Simulation summary

formula	space group	method	remark	energy of formation [eV per atom]
Cs4RbAgO2Se	P4/mmm	SOGGA11	-	-0.55
La2Pt2O7	Fd-3m	DFT (PBEsol)	-	-1.99
Ag2AuGa4	C2/m	DFT (PBEsol)	-	-0.07
In3Al2N2As3	Imm2	AM05	doubtful: it includes the strain energy of another functional's geometry	-0.17
Fe2CoPdNi4	P4/mmm	SevenNet-0 (machine-learned potential)	-	0.02
RhAl5	P4/mmm	PET-OMat-S (machine-learned potential)	-	-0.34
P3S3O2	I4/mmm	rev-vdW-DF2	-	-0.30
Pb2SnS3	Pmmn	r2SCAN meta-GGA	-	-0.60
NaCaHfNbO6	F-43m	DFT (PBEsol)	-	-2.98
Ag2MnI6	Fm-3m	DFT (PBEsol)	-	-0.04
Cd5MgSe4Te2	P3m1	SOGGA	-	-0.54
BaCo2Si	Pmmn	TM	doubtful: it includes the strain energy of another functional's geometry	-0.21
C4H9PO4S	Pc	rVV10	-	-0.52
AuHg2AlS4	I-42m	HSE06 hybrid DFT	-	-0.45
NbSn3S7Se	R3m	MACE-MPA-0 (machine-learned potential)	-	-0.51
In4Ga3P5As2	R3m	PET-OMat-S (machine-learned potential)	-	0.01
Fe5Pt4Mn	P4/mmm	r2SCAN meta-GGA	-	-0.26
Ti2MoNi	P4/mmm	r2SCAN meta-GGA	-	-0.27
K2Cu2STe	Amm2	PET-OMAD-S (machine-learned potential)	-	-0.59
Zr2MnCu	Immm	MACE-MPA-0 (machine-learned potential)	-	-0.10
ZrSe	P-62m	DFT-LDA	doubtful: it includes the strain energy of another functional's geometry	-1.11
PtCu5Co4	P3m1	MACE-MPA-0 (machine-learned potential)	-	0.06
Ir2Ga5	C2/c	OFR2	doubtful: it includes the strain energy of another functional's geometry	-0.41
SrSnS2	Amm2	MACE-MPA-0 (machine-learned potential)	doubtful: it includes the strain energy of another functional's geometry	-1.26